| compound | system | method | remark | result |
|---|---|---|---|---|
| a free-standing (001) film of 6 cation layers cut from polar orthorhombic (Pca21) ZrO2 | polar axis c, with 1 HF taken up on each face per 27 Å² cell, faces named by its polarization as cut | LDA on r2SCAN+rVV10 geometries | not checked against measurements; the film left that phase as it relaxed, and what it became depends on the search; rough, as the bare film leaves this phase | binding energy per adsorbed HF relative to the pristine film (negative for favorable binding) -2.682 eV |
| a free-standing (100) film of 6 cation layers cut from polar orthorhombic (Pca21) HfO2 | polar axis c, with 1 × (O replaced by NH) on each face per 25 Å² cell | r2SCAN on r2SCAN+rVV10 geometries | not checked against measurements; the bare film is only metastable | ΔE per O → NH substitution vs. the bare slab (NH₃ in, H₂O out, negative if favorable) 1.056 eV |
| slab model of the tetragonal Hf₀.₅Zr₀.₅O₂ (001) surface (P42/nmc, free-standing, 4 cation layers) | planes indexed in a 3.6 × 3.6 × 5.2 Å lattice, alternating hafnium and zirconium planes, 2 F replacing oxygen at each of 2 site(s) per 26 Å² per face | HSE06 on r2SCAN+rVV10 geometries | not checked against measurements; the film left that phase as it relaxed, and what it became depends on the search; the bare film is only metastable | E_sub per substitution of 2 F for one O on the pristine slab, using HF and producing H₂O (negative when energetically favoured) -2.132 eV |